| formula | system | functional | remark | molecular ΔE_ads (negative for binding) [eV] |
|---|---|---|---|---|
| OH-terminated amorphous SiO₂ (4.1 OH nm⁻²) | WF6 adsorbed on a full inhibitor layer of (dimethylamino)trimethylsilane (bound by SiMe3(NMe2) + H* → SiC3H9* + C2H7N; 2.8 per nm²), less one molecule per cell,, slab cell with a surface area of 1.45 nm² | HSE06-D3(BJ)//r²SCAN+rVV10 | not checked against measurements; one patch of a glass that a learned potential made; the slab has a lower form | -0.47 |